{"formula": "monoclinic Ti4Ga2Sn5Ge", "sg": "Cm", "xc": "MACE-MPA-0 (machine-learned potential)", "incompressibility [GPa]": 101}
{"formula": "monoclinic Y3Sc3C2", "sg": "C2", "xc": "r2SCAN meta-GGA", "incompressibility [GPa]": 63}
{"formula": "hexagonal SrCaNi4Sn2", "sg": "P-6m2", "xc": "SevenNet-0 (machine-learned potential)", "incompressibility [GPa]": 63}
{"formula": "orthorhombic Pd3As2", "sg": "Ibam", "xc": "DFT (PBEsol)", "incompressibility [GPa]": 149}
{"formula": "Y2Pt3Al", "sg": "P63/mmc", "xc": "PET-OMAD-S (machine-learned potential)", "incompressibility [GPa]": 137}
{"formula": "monoclinic La2Cu2O5", "sg": "C2/m", "xc": "MACE-MPA-0 (machine-learned potential)", "incompressibility [GPa]": 114}
{"formula": "tetragonal In4GaAsSb4", "sg": "I-4m2", "xc": "DFT (PBEsol)", "incompressibility [GPa]": 46}
{"formula": "orthorhombic BaZn2O3", "sg": "Immm", "xc": "MACE-MPA-0 (machine-learned potential)", "incompressibility [GPa]": 105}
{"formula": "monoclinic Ba3Pd2Cu2", "sg": "C2/m", "xc": "DFT (PBEsol)", "incompressibility [GPa]": 37}
{"formula": "triclinic SiGe3S4Se4", "sg": "P1", "xc": "SevenNet-l3i5+D3(BJ) (machine-learned potential)", "incompressibility [GPa]": 16}
{"formula": "cubic Ba3Ta4O12", "sg": "Im-3m", "xc": "HSE06 hybrid DFT", "incompressibility [GPa]": 207}
{"formula": "tetragonal LaScAl2", "sg": "P4/mmm", "xc": "DFT (PBEsol)", "incompressibility [GPa]": 65}
{"formula": "tetragonal MgPd4Zn3", "sg": "P4/mmm", "xc": "MACE-MPA-0 (machine-learned potential)", "incompressibility [GPa]": 114}
{"formula": "orthorhombic Ni3Cu5", "sg": "Cmmm", "xc": "DFT (PBEsol)", "incompressibility [GPa]": 192}
{"formula": "Rb2PdCl3I", "sg": "Amm2", "xc": "r2SCAN meta-GGA", "incompressibility [GPa]": 12}
{"formula": "orthorhombic ZrTi3Fe4H4", "sg": "Fmm2", "xc": "r2SCAN meta-GGA", "remark": "doubtful: the cells may be in different spin or electronic states, so their differences needn't come from the stated change", "incompressibility [GPa]": 187}